Q: What does r2SCAN give for ZrPS (Immm)?
A: The unscreened plasma energy of free electrons is 1.77 eV, the least unscreened plasma energy over polarisations is 0.81 eV, the lowest plasmon is 20.35 eV, the sunlight absorbed by an opaque piece is 61 %, the daylight through a 10 nm film is 39 % and the width of hyperbolic range is 0.29 eV.

Task: estimate the r2SCAN result for Mg5InSn4 (P4/mmm, tetragonal).
Answer: states at the Fermi level per eV per atom of its element (In 5s) 0.13, states at the Fermi level per eV per atom of its element (In 5p) 0.42, states at the Fermi level per eV per atom of its element (Sn 5s) 0.067 and states at the Fermi level per eV per atom of its element (Sn 5p) 0.51

Task: estimate the r2SCAN result for LaMn4Sn6 (I-42m, tetragonal).
Answer: shear modulus 32.0 GPa, Young's modulus 77.8 GPa, Poisson ratio 0.22, density 7.22 g/cm³, hydrostatic bulk modulus 45.4 GPa and universal anisotropy index 0.25

Q: What does r2SCAN give for Ni4InSn6 (I-42m, tetragonal)?
A: The resistivity times mean free path along worst axis is 14.9 ×10⁻¹⁶ Ω m².

Task: estimate the r2SCAN+rVV10 result for N2SeS2O2 (C2/c, monoclinic).
Answer: calculated band gap 1.65 eV

Q: What does r2SCAN give for Hf6PdGa2 (P-62m, hexagonal)?
A: The interband ε2 (3 eV) is 15 and the interband ε2 (5 eV) is 9.5.

Task: estimate the r2SCAN+rVV10 result for NaCl-type lutetium bismuthide.
Answer: formation energy -0.93 eV per atom

Task: estimate the r2SCAN result for Sc2Ti4Al3C3 (C2/c, monoclinic).
Answer: bulk modulus 128 GPa

Q: What does r2SCAN give for Mg2Au8Al (Immm, orthorhombic)?
A: The unscreened plasma energy of free electrons is 6.45 eV, the least unscreened plasma energy over polarisations is 5.61 eV, the plasmonic quality −ε1/ε2 at 633 nm is 1.1, the sunlight absorbed by an opaque piece is 24 %, the daylight through a 10 nm film is 28 % and the width of hyperbolic range is 0.00 eV.

Q: What does r2SCAN+rVV10 give for Tl2ZrI2Br4 (C2/m)?
A: The energy above hull is 11 meV/atom, the cohesive energy is 3.38 eV/atom, the density is 5.75 g/cm³ and the formation energy with spin-orbit coupling is -1.168 eV/atom.

Q: What does r2SCAN give for γ-tristrontium tungstate?
A: The electron mass (at 36° from the normal to the ab plane) is 0.96 m_e, the electron mass (along b) is 4.5 m_e and the electron mass (at 36° from a) is 6.7 m_e.

Task: estimate the r2SCAN+U result for CoRh2GeO6 (R3, rhombohedral).
Answer: formation energy -1.32 eV per atom

Q: What does r2SCAN give for La7IrPt4 (Cm, monoclinic)?
A: The elastic constant (C46) is 2.5 GPa.

Task: estimate the r2SCAN shifted to the HSE06 gap result for Na2TiGeS5 (Cmc2_1, orthorhombic).
Answer: refractive index at 589 nm (along a) 2.78, refractive index at 589 nm (along b) 2.63 and refractive index at 589 nm (along c) 2.53

Task: estimate the r2SCAN result for Pd2Au3In3 (P-62m, hexagonal) (remark: metallic, and in good metals electrons carry most of the heat).
Answer: bulk over shear modulus 3.32, longitudinal sound speed 3.59 km/s, transverse sound speed 1.66 km/s, mean sound speed 1.87 km/s, Debye temperature 211 K and minimum lattice thermal conductivity 0.55 W/(m K)

Q: What does r2SCAN give for Ca3PtIn3Si2 (P-62m, hexagonal)?
A: The shear modulus is 45.8 GPa, the Young's modulus is 113 GPa, the Poisson ratio is 0.23, the density is 5.87 g/cm³, the hydrostatic bulk modulus is 69.1 GPa and the universal anisotropy index is 0.32.

Task: estimate the r2SCAN result for Sc3Zn2Ga3 (Cmcm, orthorhombic).
Answer: states at the Fermi level 0.40 per eV per atom

Q: What does r2SCAN+rVV10 shifted to the HSE06 gap give for C12H8Br2MnN4 (Pnnm)?
A: The refractive index at long wavelengths is 1.78, the electronic permittivity is 3.15, the refractive index at 589 nm is 1.83, the birefringence at long wavelengths is 0.319, the birefringence at 589 nm is 0.361 and the Abbe number is 17.

Q: What does r2SCAN shifted to the HSE06 gap give for SmGdO2S (P3m1, trigonal)?
A: The refractive index at long wavelengths is 2.18, the electronic permittivity is 4.77, the refractive index at 589 nm is 2.24, the birefringence at long wavelengths is 0.004, the birefringence at 589 nm is 0.003 and the Abbe number is 28.

Task: estimate the r2SCAN+rVV10 result for Tl2SeBr2Cl4 (I4/m, tetragonal).
Answer: electron density of states mass 1.4 m_e, effective density of conduction states at 300 K 3.9e+19 per cm³, distance to the next conduction band 1.07 eV, hole mass 2.0 m_e, hole density of states mass 3.6 m_e and effective density of valence states at 300 K 1.7e+20 per cm³

Q: What does r2SCAN give for AmPt (Cmcm)?
A: The absorption of a small sphere in water (400 to 700 nm) is 14 μm²/μm³ and the absorption of a small sphere in water (700 to 1350 nm) is 6.3 μm²/μm³.

Q: What does r2SCAN give for Ti6Mo2Zn (C2/m, monoclinic)?
A: The electrons per atom (filled shells, Ti 3d) is 2.9, the band centre from the Fermi level (filled shells, Ti 3d) is -1.32 eV, the electrons per atom (filled shells, Mo 4d) is 5.6, the band centre from the Fermi level (filled shells, Mo 4d) is -1.90 eV, the electrons per atom (filled shells, Zn 3d) is 9.9 and the band centre from the Fermi level (filled shells, Zn 3d) is -7.08 eV.

Q: What does r2SCAN+U give for Na2NiInO4 (P2/m, monoclinic)?
A: The electrons per atom (filled shells, Ni 3d) is 8.1, the band centre from the Fermi level (filled shells, Ni 3d) is -3.51 eV, the electrons per atom (filled shells, In 5s) is 0.6, the band centre from the Fermi level (filled shells, In 5s) is -5.20 eV, the electrons per atom (filled shells, In 5p) is 0.7 and the band centre from the Fermi level (filled shells, In 5p) is -3.75 eV.

Q: What does r2SCAN give for Sr4N2IF (R-3m, rhombohedral)?
A: The distance to the next valence band is 0.00 eV.